Simulation summary

HSE06 gives MnFe₂Rh₃ (space group P4/mmm, no. 123) a calculated band gap of 0.0 eV.